DFT results

HSE06 run on InBiO₂ in P6₃/mmc, (112̄0)-plane biaxial strain: -3.6%, cell clamped out of plane (remark: without LO-TO splitting) finished: top optical phonon = 619 cm⁻¹
HSE06 run on ZrCr2Mn in F-43m (remark: without LO-TO splitting) finished: top optical phonon = 275 cm⁻¹
r2SCAN run on Be₄ZrTi in Immm, (001) plane strained biaxially by +1% (remark: without LO-TO splitting) finished: top optical phonon = 638 cm⁻¹
r²SCAN+rVV10 run on Ge₃Bi₂Se₂Te₄ in R3m (remark: without LO-TO splitting) finished: top optical phonon = 190 cm⁻¹
PBEsol run on HfPd₂Mg in P6₃/mmc (remark: without LO-TO splitting) finished: top optical phonon = 327 cm⁻¹
r2SCAN run on Sn₄SSe₂Te in P2/m (remark: without LO-TO splitting) finished: top optical phonon = 157 cm⁻¹
r2SCAN run on HfSnS₄ in I4̄ (remark: without LO-TO splitting) finished: top optical phonon = 388 cm⁻¹
MACE-MPA-0 (machine-learned potential) run on Fe₂AlB₂ in Cmmm (remark: without LO-TO splitting) finished: top optical phonon = 880 cm⁻¹